Computed values

CaMg3Ge8 in R-3m, No. 166 was studied in HISS, where its electronic density of states near the Fermi level (within about 0.4 eV) equals 0.156 states/eV per atom.
BeCdSeTe in Pmm2 (+0.5% biaxial strain in the (100) plane) was studied in HSE, where its lowest q = 0 optical phonon frequency ν_opt (minus sign if imaginary) equals 69.09 cm^-1.
zinc titanium nitride in I-42d, No. 122 was studied in GGA-PBEsol, where its B0 equals 172 GPa.
ZrTiC in C2/m, No. 12 was studied in DFT-LDA, where its calculated band gap equals 0.0 eV.
Within B1WC, RbK3S2 in P-4m2, No. 115 is found to have a calculated minimum direct energy gap of 3.274 eV.
MgAl2HfO6 in R3 was studied in GGA-PBEsol, where its static dielectric constant κ equals 13.
Within TM, SO3 in P21/c is found to have a calculated minimum direct energy gap of 5.718 eV.
Within SevenNet-l3i5 (machine-learned potential), silver tetracyanoborate in P-43m, No. 215 (uniaxial strain ∥ [001]: -3%) is found to have a cell volume per atom of 19 A^3/atom.
Within r²SCAN, YAgSe2 in P-421m, No. 113 is found to have an E_f of -1.4 eV/atom.
PdCuIn2 in P-3m1 was studied in r²SCAN+D3(BJ)+SOC, where its electronic density of states near the Fermi level (within about 0.4 eV) equals 0.400 states/eV per atom.
Zn3MoO6 in R3, No. 146 ((0001)-plane biaxial strain: +2%, cell clamped out of plane) was studied in HSE, where its calculated minimum direct energy gap equals 3.351 eV.
Cd3ZnSe4 in R3m (on the lattice of Cd3ZnS4) was studied in DD-RSH-CAM, where its calculated band gap equals 2.5 eV.
Within MS-PBEl, SrAg2Zn2 in I4/mmm, No. 139 (remark: doubtful: it includes the strain energy of another functional's geometry) is found to have an E_f of -0.2 eV/atom.
Within GGA-PBEsol, Ba2TiNbO6 in Fm-3m is found to have a B0 of 181 GPa.
Within SevenNet-0 (machine-learned potential), Ca2AlF8 in C2/m, No. 12 is found to have an E_f of -3.4 eV/atom.
Within LDA+U, LaAuO2 in P63/mmc, No. 194 is found to have a calculated band gap of 2.5 eV.
OsPdAs in F-43m, No. 216 was studied in LDA (VWN), where its electronic density of states near the Fermi level (within about 0.2 eV) equals 0.424 states/eV per atom and its average band velocity magnitude at EF equals 7.326 10⁵ m/s.
Within r²SCAN, RbNa2TaSe4 in I-42m (at 2 GPa) (remark: without LO-TO splitting) is found to have a highest optical phonon frequency at Γ of 281 cm^-1.
Within HSE, SrMg2Se3 in Immm, No. 71 is found to have a conduction-band effective mass of 0.17 m0.
Within HSE, LaIrGa3 in I4mm is found to have a lowest q = 0 optical phonon frequency ν_opt (minus sign if imaginary) of 60.13 cm^-1.
Within mBEEF, Ti4WRu3 in P4/mmm, No. 123 is found to have an E_f of -0.6 eV/atom.
Within r²SCAN+rVV10, V2SSe2Te in P3m1, No. 156 is found to have a lowest q = 0 optical phonon frequency ν_opt (minus sign if imaginary) of 16.26 cm^-1.
Sc2ZnAl3 in P63/mmc was studied in HSE, where its cell volume per atom equals 18 A^3/atom.
zinc-blende BeS in F-43m was studied in r²SCAN (remark: without LO-TO splitting), where its highest optical phonon frequency at Γ equals 564 cm^-1.